Calculations on Ti substituting for Hf (next to 4 C and 2 N) in Hf2NbCN2 in I4mm (1 in 10) with r2SCAN yield a substitution energy E_sub of 0.0 eV.
Calculations on a W atom occupying a Nb lattice site (site 1 of 2) in Nb4ZnAlC2 in P-6m2 (1-in-16 replacement) with TM (remark: doubtful: it includes the strain energy of another functional's geometry) yield a substitution energy E_sub of 1.0 eV.
Calculations on Cr substituting for Y in AlB2-type YB2 in P6/mmm (1 in 8) with LDA (remark: doubtful: it includes the strain energy of another functional's geometry) yield a substitution energy E_sub of 1.8 eV.
With TM, we obtain for a Te atom occupying a S lattice site (next to 1 Sn and 2 Ti) in a sheet of Hf2Ti2SnS10 (1-in-30 replacement) (remark: doubtful: it includes the strain energy of another functional's geometry) a substitution energy E_sub of 0.9 eV.
Calculations on a Rh atom occupying an Ir lattice site in A15 V3Ir (1-in-8 replacement) with r2SCAN yield a substitution energy E_sub of 0.8 eV.
Calculations on a Sb atom occupying a P lattice site in Ga2AlN2P in P6_3mc (1-in-6 replacement) with r²SCAN+SOC (remark: doubtful: it includes the strain energy of another functional's geometry) yield a substitution energy E_sub of 2.8 eV.
Calculations on an As atom occupying a Te lattice site (site 3 of 4) in Cd3SeTe2 in Cm (1-in-12 replacement) with PET-MAD-S 1.6 (machine-learned potential) yield a substitution energy E_sub of 1.2 eV.
With r2SCAN, we obtain for As substituting for Se in Sr5Se4Te in I4/m (1 in 16) a substitution energy E_sub of 3.1 eV.
With r2SCAN, we obtain for a Pb atom occupying a Sb lattice site in Cu4InSb in F-43m (1-in-4 replacement) a substitution energy E_sub of 0.0 eV.
With PBEsol, we obtain for a Li atom occupying a Bi lattice site in trirutile-type MgBi2O6 (1-in-8 replacement) (remark: doubtful: the cell isn't fully relaxed) a substitution energy E_sub of 6.2 eV.
With HSE06, we obtain for Al substituting for Sn (2-fold site) in Sn2InSbSe5 in P21 (1 in 8) (remark: doubtful: it includes the strain energy of another functional's geometry) a substitution energy E_sub of 0.0 eV.
With PET-OMat-S (machine-learned potential), we obtain for a Mg atom occupying an In lattice site (site 6 of 7) in In7P4As2Sb in Imm2 (1-in-14 replacement) a substitution energy E_sub of -0.2 eV.
Calculations on Pb substituting for Ge in D019 Fe3Ge in P63/mmc (1 in 6) with MACE-MPA-0 (machine-learned potential) yield a substitution energy E_sub of 2.3 eV.
With PBEsol, we obtain for a Fe atom occupying an Al lattice site (site 2 of 2) in D022 NbAl3 (1-in-27 replacement) a substitution energy E_sub of 1.3 eV.
Calculations on a C atom occupying a N lattice site (site 4 of 6) in HfZr4MoN6 in P3m1 (1-in-24 replacement) with HSE06 (remark: doubtful: it includes the strain energy of another functional's geometry) yield a substitution energy E_sub of 1.9 eV.
Calculations on a Hf atom occupying an Y lattice site (14-fold site) in Y6PtIn2 in P-62m (1-in-18 replacement) with PET-OMAD-S (machine-learned potential) yield a substitution energy E_sub of 0.4 eV.
Calculations on a Cu atom occupying a Sn lattice site in SnGe3Se3Te in R3m (1-in-4 replacement) with HSE06 (remark: doubtful) yield a substitution energy E_sub of 0.2 eV.
With r²SCAN+D3(BJ), we obtain for a Si atom occupying a Bi lattice site (site 2 of 3) in Bi3InSe6 in Cm (1-in-9 replacement) a substitution energy E_sub of 1.0 eV.
Calculations on a Re atom occupying a Mo lattice site in MoCoGa in F-43m (1-in-8 replacement) with BLYP (remark: doubtful: it includes the strain energy of another functional's geometry) yield a substitution energy E_sub of 0.8 eV.
Calculations on an Al atom occupying a Mg lattice site (next to 5 Mg, 8 Rh and 1 Sc) in Mg4ScRh5 in P4/mmm (1-in-16 replacement) with r2SCAN yield a substitution energy E_sub of -1.5 eV.
With r2SCAN, we obtain for a Si atom occupying a Bi lattice site in Ag2SnBiTe4 in P2/m (1-in-4 replacement) a substitution energy E_sub of 1.1 eV.
With r2SCAN, we obtain for a Li atom occupying an In lattice site in 3R-AgInO2 (1-in-7 replacement) a substitution energy E_sub of 2.6 eV.
Calculations on a Zn atom occupying a Cu lattice site in YbCuSb in P6_3/mmc (1-in-8 replacement) with HSE06 (remark: doubtful: it includes the strain energy of another functional's geometry) yield a substitution energy E_sub of 0.8 eV.
Calculations on a C atom occupying a P lattice site (site 4 of 5) in In5GaP5As in P3m1 (1-in-20 replacement) with optPBE-vdW (remark: doubtful: it includes the strain energy of another functional's geometry) yield a substitution energy E_sub of 2.9 eV.